{"formula": "A15 PtMo3", "sg": "Pm-3n, #223", "xc": "DFT (LDA)", "density of states within about 0.2 eV of the Fermi level [states/eV per atom]": 0.989}
{"formula": "tetragonal Bi5SnBa2", "sg": "I4mm, #107", "case": "in the Ba2AlBi5 lattice", "xc": "HISS", "density of states within about 0.2 eV of the Fermi level [states/eV per atom]": 0.401}